Calculations on monoclinic LaNiGa(20-1) (space group P2_1/c) (NSP calculation) with DFT (r2SCAN) yield a work function Φ of 2.92 eV. With DFT (r2SCAN), we obtain for Hf2AlB6 (space group P6/mmm) a heat of formation of -0.67 eV per atom. Calculations on monoclinic monocalcium aluminate (space group P2_1/m) with derived from the RPA on the volume (on r2SCAN's orbitals) yield a density calculated in the random-phase approximation of 3.598 g/cc. As measured, CaAl2O4 (monoclinic, P21/c) has a density of 2982 kg/m³. With r2SCAN+U, we obtain for NiMnSc2O6 (space group P21/c) an incompressibility of 201 GPa. With AFQMC on the volume (with the RPA's size correction), we obtain for YBi(PO4)2 (space group I-4m2) a B_AFQMC of 140 GPa, a V0 (AFQMC) of 12.42 A^3/atom and a volume correction ΔV/V from AFQMC of -0.9 %. With HSE06 fit to orders, we obtain for monoclinic BaCuB2O5 (space group C2) (transition: either) a Curie–Weiss temperature ΘCW from a spin-model fit to HSE06 energies of magnetic orders of 3 K. With r2SCAN+rVV10, we obtain for tetragonal MgCdGe2As4 (space group I-4) a heat of formation of -0.24 eV per atom. Calculations on tetragonal Ti5Si4(110) (space group P4_12_12) with DFT (r2SCAN) yield a work function Φ of 4.59 eV.